DFT results

Q: What does SG4 give for Hg3S2Se (space group P-4m2) (P-4m2 order with 44% unlike pairs)?
A: The energy relative to the P-4m2 order with 22% unlike pairs is 0.701 meV/atom.